When the (010) surface of ordered PtGe0.5Si0.5 (Pmc21, orthorhombic) (6.0 Å film) is calculated with DFT-PBEsol, the vacuum work function is 4.81 eV. When a neutral Mo vacancy in HfMoN2 (P-6m2) (32-atom cell) is calculated with DFT-PBEsol, the density of states N(E) averaged over approximately EF ± 0.4 eV is 0.446 states/eV per atom. We ran HSE06@PBE on rock-salt MgS (Fm-3m) and found that its calculated largest energy gap near the Fermi level is 3.851 eV and its calculated electronic gap between occupied and empty levels is 3.851 eV. When NiAl3 (R-3m, rhombohedral) is calculated with DFT-PBE, the average volume per atom is 14.6 Å3/atom. When the (001) surface of TiAl2 (Cmcm, orthorhombic) (5.6 Å film) is calculated with DFT-PBEsol, the vacuum work function is 4.21 eV. When the (11-20) surface of Ge7C (P3m1, trigonal) (9.5 Å film) is calculated with DFT-PBEsol, the ionization energy is 4.55 eV. We ran DFT-PBE on the (11-20) surface of Li2NbBiO6 (R-3) (7.9 Å film) and found that its γ_surf is 0.91 J m⁻². We ran DFT-PBEsol on the (11-20) surface of ordered Na0.75Li0.25S (P-6m2, hexagonal) (8.6 Å film) and found that its ionization energy is 4.14 eV. When the (11-20) surface of Sn2CGe (R3m, rhombohedral) (3.9 Å film) is calculated with DFT-PBEsol, the calculated band-gap energy is 0.51 eV. When ordered Mg0.5Zn0.5F2 (Cmmm, orthorhombic) is calculated with DFT-PBE (remark: doubtful), the direction-averaged hole mass mh (harmonic mean) is 2.846 m_0. When a 2D sheet of FeCl3 (P312, trigonal) (1 layer) is calculated with rev-vdW-DF2, the net magnetization is 1.25 μ_B/atom. When a neutral C vacancy (4-fold site) in Al6C3N2 (R-3m, rhombohedral) (33-atom cell) is calculated with DFT-HSE06, the calculated electronic gap between occupied and empty levels is 0.036 eV and the largest local spin magnetic moment μ_spin is 0.065 Bohr magnetons. We ran DFT-PBEsol on ordered In0.5Al0.5P0.5As0.5 (Pmm2, orthorhombic) and found that its average volume per atom is 24.0 Å3/atom. We ran DFT (LDA) on As substituting for C (next to 4 Mo) in MoSiC2 (P3m1) (1 in 16) and found that its energy of substitution is 0.69 eV. When ordered Hg0.6Cd0.4Se0.2Te0.8 (Cm, monoclinic) is calculated with DFT-PBE, the average volume per atom is 35.3 Å3/atom. We ran PET-OMat-S (machine-learned potential) on the (010) surface of MnP-type ZrTe (5.7 Å film) and found that its γ_surf is 0.83 J m⁻².